DFT-LDA predicts that CdTe2Zn (P3m1) ((0001) biaxial strain, ε∥ = +2%) has a computed largest energy gap near the Fermi level of 0.439 eV and a computed energy gap between occupied and unoccupied states of 0.439 eV.
rev-vdW-DF2 predicts that the neutral point defect V_Sb in BiSbSnTe4 (R3m) (supercell size: 28 atoms) has a computed largest energy gap near the Fermi level of 0.462 eV and a computed energy gap between occupied and unoccupied states of 0.000 eV.
vdW-DF2 predicts that the (100) surface of Ni3Sb (Pmmn) (4.3 Å film) has a work function Φ of 4.4 eV.
As measured, bulk Ag2O (Pn-3m) has a band gap of 1.2 eV. HSEsol predicts that the (111) surface of cubic Ag2O (Pn-3m) (10.9 Å thin film) has a computed band-gap energy of 1.5 eV.
DFT (PBE) predicts that K5Ca2P3 (I4/mmm) has a unit cell dimension a of 5.163 Å, a c-axis length of 23.93 Å, a density of 1.919 g/cm³, an average nearest-neighbor distance ⟨dNN⟩ of 3.238 Å and a mean nearest-neighbour (NN) distance of calcium for a coordination number of 4 of 2.947 Å.
DFT (PBE) gives the neutral point defect V_S in shandite-type Co3S2Sn2 (28-atom cell, chemical potentials of the pure elements) a defect formation enthalpy ΔHf of 2.3 eV.
DFT (PBE) predicts that the (110) surface of Heusler Co2MnSi (Fm-3m) (3.9 Å thin film) has a density of states within about 0.2 eV of the Fermi energy of 0.871 states/eV per atom, a spin polarisation of the electronic states near the Fermi level of 11.51 % and a maximum atom-resolved spin moment of 3.173 μ_B.
r2SCAN meta-GGA predicts that Ge2Si2TiZr (F222) has a V/N of 16 Å³ per atom.
HSE06 hybrid DFT predicts that a neutral S vacancy (site 1 of 2) in a sheet of As2S3 (30-atom cell) has an IP of 5.6 eV.
DFT-LDA gives CsAsF6 (R-3) a V/N of 15 Å³ per atom.
DFT (PBEsol) predicts that the (11-20) surface of Pb5S3Se2 (R-3m) (4.2 Å thin film) has an IP of 4.8 eV.
PBEsol+D3 predicts that a sheet of Bi3SbTe6 (Cm) (1 layer) has a computed direct gap Eg,dir of 1.184 eV.
HSE06 hybrid DFT gives the (010) surface of InN3ScY (Imm2) (4.7 Å thin film) a CBM depth below vacuum of 2.0 eV.
DFT-LDA predicts that SrCa3Pd4In2 (P1) has an enthalpy of formation of -0.8 eV atom⁻¹.
rev-vdW-DF2 gives a two-dimensional (2D) nanosheet of 3R-NbS2 (2 monolayers) a density of states within about 0.2 eV of the Fermi energy of 0.849 states/eV per atom.
r2SCAN meta-GGA predicts that the (10-10) surface of hexagonal close-packed Sr (10.8 Å thin film) (remark: doubtful) has a density of states within about 0.2 eV of the Fermi energy of 1.338 states/eV per atom.
rev-vdW-DF2 predicts that a two-dimensional (2D) nanosheet of CdCl2-type Cl2Co (R-3m) (4 monolayers) has a cleavage energy Ecl of 0.2 J/m^2.
SevenNet-l3i5 (machine-learned potential) gives Co5Fe2NiPt8 (I-42m) a polycrystalline transverse sound velocity of 1.816 km s⁻¹ and a Debye temperature from elastic constants of 258.4 K.
DFT (PBEsol) predicts that the (010) surface of YScN2 (C2/m) (8.3 Å film) has an E_surf of 2.6 J/m^2.
DFT-LDA predicts that the (11-20) surface of InGaAlSb3 (P3m1) (6.6 Å film) (remark: doubtful: it includes the strain energy of another functional's geometry) has an E_surf of 0.6 J/m^2.
DFT (PBEsol) gives the point defect Sb_Nb (site 2 of 2) in Nb2O8TaW (Cmm2) (25% Sb doping) a unit cell dimension a of 6.893 Å, a unit-cell edge length b of 6.932 Å, a c-axis length of 5.973 Å, an avg. dopant–NN distance (6 neighbors) of 2.271 Å and a ΔV/V (per-atom volumes) of 3.256 %.
optB88-vdW gives the point defect Sb_Pb in Ba2HfO6Pb (Fm-3m) (1 out of 4) (remark: doubtful: it includes the strain energy of another functional's geometry) a substitution energy of -0.1 eV.
r2SCAN meta-GGA gives a two-dimensional (2D) nanosheet of beta-Cl2Mg (P-3m1) (3 monolayers) an IP of 8.4 eV.
PET-OMat-S (machine-learned potential) predicts that the (100) surface of SiGe (Pmma) (7.9 Å film, hydrogen-capped) has an excess energy per unit surface area vs. the bulk and free H2 molecules of 0.155 J/m^2.